Calculations on CdPb$_{3}$S$_{4}$ (R$\bar{3}$m) with PBE yield a formation energy of -0.6 eV per atom.